| compound | system | functional | remark | result |
|---|---|---|---|---|
| near-interface Ga dangling bond with three N back-bonds at SiO2 on both polar faces of Al0.25Ga0.75N | 0.6 Å into the Al0.25Ga0.75N from interface 1, the metal face, (0001), of Al0.25Ga0.75N against SiO2, total charge 0, reaction: among the atoms of Ga• + NH3, a step that breaks N-H and forms Ga-H | r²SCAN+rVV10 | one path at one site in one model; a more direct path may be much lower; not checked against measurements | forward barrier 1.32 eV; reverse barrier 0.05 eV |
| an O dangling bond (backed by one Si) near the interface of SiO2 on Si(110) | 5.7 Å into the amorphous SiO2 from interface 1, total charge 0, reaction: O-H + H′2 → O-H′ + HH′ | DFT (r2SCAN) | one path at one site in one model; the same calculation in HSE06 missed its lab check | forward barrier 2.73 eV; reverse barrier 2.73 eV; reaction energy (final less initial state) 0.00 eV |
| an As dangling bond (backed by two Ga and one Al) near the interface of Al2O3 on As-terminated GaAs(001) | 1.0 Å into the GaAs from interface 2, the lower As-terminated (001) face of GaAs against Al2O3, total charge 0, reaction: As-H + H′2 → As-H′ + HH′ | hybrid DFT (HSE06) | one path at one site in one model; more than one step, with one saddle converged; not checked against measurements | forward barrier 1.51 eV; reverse barrier 1.70 eV |
| regular Si–O bond near the SiO2/Si0.75Ge0.25(001) interface, with the Si0.75Ge0.25 strained to Si | 0.6 Å into the Si0.75Ge0.25 from interface 1, total charge 0, reaction: Si-O + NH3 → Si-NH2 + H-O | r²SCAN+rVV10 | one path at one site in one model; the bonds that change differ from those named; not checked against measurements | forward barrier 1.85 eV; reverse barrier 0.25 eV; reaction energy (final less initial state) 1.60 eV |
| trivalent Si center back-bonded to two Si atoms and one O atom near the Si(001)/Al2O3 interface | 0.6 Å into the Si from interface 1, the upper (001) face of Si against Al2O3, total charge -1, reaction: Si-H → H in one of that atom's back bonds | hybrid DFT (HSE06) | one path at one site in one model; a carrier stays in the bands, so the reacting atoms have another charge; this method missed its lab check | forward barrier 2.06 eV; reverse barrier 0.10 eV; reaction energy (final less initial state) 1.96 eV |
| O vacancy near the interface of orthorhombic Hf0.5Zr0.5O2(100) on amorphous SiO2 | 1.8 Å into the amorphous SiO2 from interface 1, total charge 0, reaction: Si-Si + HF → Si-F + H-Si | r²SCAN+rVV10 | one path at one site in one model; an end point may not be fully relaxed; may include a change elsewhere in the stack; not checked against measurements | forward barrier 1.67 eV |
| non-defective Si-N bond near the Si3N4-on-Al0.25Ga0.75N interface (polar faces) | 1.1 Å into the amorphous Si3N4 from interface 2, the N face, (000-1), of Al0.25Ga0.75N against Si3N4, total charge 0, reaction: Si-N + H2 → Si-H + H-N | HISS | one path at one site in one model; the bonds that change differ from those named; not checked against measurements | forward barrier 2.33 eV; reverse barrier 2.44 eV; reaction energy (final less initial state) -0.11 eV |
| trivalent Ge center back-bonded to two Ge atoms and one O atom near the Ge(001)/GeO2 interface | 0.9 Å into the Ge from interface 1, total charge 0, reaction: among the atoms of Ge-H + HCl, a step that breaks Ge-H and O-H and forms Ge-Cl and H-H | HISS | one path at one site in one model; a more direct path may be much lower; not checked against measurements | forward barrier 1.27 eV |
| an N vacancy near the interface of Si3N4 on Si(001) | 0.5 Å into the Si from interface 2, total charge +1, reaction: among the atoms of the N vacancy + H2, a step that breaks Si-Si and H-H and forms Si-H, Si-H and Si-H | hybrid DFT (HSE06) | one path at one site in one model; a more direct path may be much lower; not checked against measurements | forward barrier 0.39 eV; reverse barrier 1.46 eV |
| an O vacancy near the interface of HfO2 on Ga-terminated GaAs(001) | 0.1 Å into the GaAs from interface 1, the upper cation-terminated (001) face of GaAs against HfO2, total charge +1, reaction: H in the O vacancy → the vacancy + H on a nearby anion | hybrid DFT (HSE06) | one path at one site in one model; not checked against measurements | forward barrier 1.51 eV; reverse barrier 1.19 eV; reaction energy (final less initial state) 0.32 eV |
| HfO2-on-SiO2 double layer on Si(110) | Si dangling bond (backed by three Si, a centre of the Pb family) near the interface, 0.8 Å into the Si from interface 4, the lower (110) face of Si against SiO2, total charge 0, reaction: Si• + H2 → Si-H + H | hybrid DFT (HSE06) | one path at one site in one model; the released atom ends up bonded, not free; this method missed its lab check | forward barrier 0.61 eV; reverse barrier 0.65 eV; reaction energy (final less initial state) -0.04 eV |
| regular Sn-O bond near the interface of amorphous SiO2 on rutile SnO2(101) | 0.8 Å into the rutile SnO2 from interface 1, total charge 0, reaction: Sn-O + H2 → Sn-H + H-O | r²SCAN+rVV10 | one path at one site in one model; the bonds that change differ from those named; not checked against measurements | forward barrier 0.70 eV; reverse barrier 1.54 eV; reaction energy (final less initial state) -0.84 eV |